CaZn(CO3)2 [R-3] / DFT (r2SCAN) / cell volume per atom: 10.7 Å³ per atom
Mn2Fe9Co9 [P4/mmm] / DFT (r2SCAN) / formation energy per atom: -0.21 eV per atom
NaMn2GaO4 [I-42m] / DFT (r2SCAN) / lattice mismatch strain on Ni(001) (best symmetry-preserving match): 1.1 % / MCIA on the nickel (001) substrate for mismatch up to 2%: 24 Å² / epitaxial strain on Ni(001) (best simple symmetry-preserving lattice match): 1.1 % / misfit strain for the best simple lattice match to Ni(001): 1.1 %
KMnTe2 [I-4m2] / DFT (r2SCAN) / cell volume per atom: 33.6 Å³ per atom
Cs2MnCl5 [P4/mmm], element: Mn / PBEsol+U+V (U and V by linear response) / maximum local magnetic moment (PBEsol+U+V): 3.95 μ_B
Ruddlesden-Popper Sr2MnO4 / DFT (r2SCAN) / formation energy per atom: -2.77 eV per atom
LuZnPO [R-3m] / hybrid DFT (HSE06) / computed minimum vertical gap between the valence and conduction bands: 1.85 eV
Mn4Co7Si4 [P-43m] / DFT (r2SCAN) / cell volume per atom: 11.4 Å³ per atom
MnNiZn [P4mm] / DFT-PBE / formation energy per atom: -0.07 eV per atom
Ba2YMn3O8 [P4/mmm] / DFT (r2SCAN) / formation energy per atom: -2.74 eV per atom
HfOs [Pm-3m] / DFT (r2SCAN) / total magnetic moment per atom: 0.00 Bohr magnetons per atom
YMnAsO [P4/nmm] / r²SCAN+rVV10 / cell volume per atom: 16.9 Å³ per atom